DFT results

AlSi2NbO8 (space group I-4m2) by MACE-MPA-0+D3(BJ) (machine-learned potential) (remark: without LO-TO splitting) -> highest zone-center phonon 1033 cm-1
Ba₂ZrSnO₆ (space group P4/mmm), lattice parameters set to Ba₂TiSnO₆ values by r2SCAN meta-GGA -> mean distance to the nearest neighbour 2.191 Å, mean distance from the Zr site to its 6 nearest neighbours 2.042 Å
In₂Ga₂AlN₅ (space group Imm2), under biaxial strain of +1% in the (001) plane by DFT-LDA -> hole mass (harmonic mean over directions) 0.274 m_e
W₂Mo₂S₅Se₃ (space group P3m1), under biaxial strain of +1.5% in the (0001) plane by PBE+D3(BJ) (remark: doubtful: the gap is so narrow that the bands may be crossed or inverted) -> calculated band gap 0.11 eV